Formula & Space group & Method & Electron-phonon coupling constant λ \\
\hline
Zr2Nb2In & P4/nmm & linear response in PBEsol & 0.94 \\